DFT results

Within HSE06 on r2SCAN+rVV10 geometries, a PtS<sub>2</sub>/CuGaP<sub>2</sub>Se<sub>6</sub> heterostructure (monolayer on polar monolayer) (√3×√3 on 1×1 cells, rotated by 30°, the polar layer strained to fit, the polar layer's dipole away from PtS2, which lies on its side without the Cu) (remark: not checked against measurements; the polarity is only the starting one, as the polar layer doesn't keep both) is found to have a valence band maximum relative to the vacuum above (at K in the supercell's folded zone) of -5.758 eV, a share of the valence band maximum on layer 1 from the bottom of 99 %, a share of the valence band maximum on layer 2 from the bottom of 1 %, a conduction band minimum relative to the vacuum above (at 0.67 of the way from Γ to K in the supercell's folded zone) of -4.361 eV, a share of the conduction band minimum on layer 1 from the bottom of 4 % and a share of the conduction band minimum on layer 2 from the bottom of 96 %.
Within DFT (LDA), a bilayer of GaSe-type In2SSe (S-In-In-Se from the bottom) in AbbA CbbC stacking (sites lettered from the bottom, anions in capitals) (remark: not checked against measurements) is found to have a valence band maximum relative to the vacuum above of -5.797 eV and a conduction band minimum relative to the vacuum above of -4.652 eV.
Within rev-vdW-DF2 with spin-orbit coupling, AbBcBbA BcCaCcB-stacked bilayer MoSi<sub>2</sub>N<sub>4</sub> with parallel layer orientation (under a vertical pressure of 4 GPa, sites lettered from the bottom, anions in capitals) (remark: not checked against measurements) is found to have a valence band maximum relative to the vacuum above (at Γ) of -5.215 eV, a share of the valence band maximum on layer 1 from the bottom of 95 %, a share of the valence band maximum on layer 2 from the bottom of 5 %, a conduction band minimum relative to the vacuum above (at K) of -3.800 eV, a share of the conduction band minimum on layer 1 from the bottom of 0.00 % and a share of the conduction band minimum on layer 2 from the bottom of 100 %.
Within DFT (LDA), an NbOI2-type monolayer of HfOBr2 (relaxed from a polar start) (remark: not checked against measurements; it has no polar well) is found to have a valence band maximum relative to the vacuum above of -6.754 eV and a conduction band minimum relative to the vacuum above of -4.768 eV.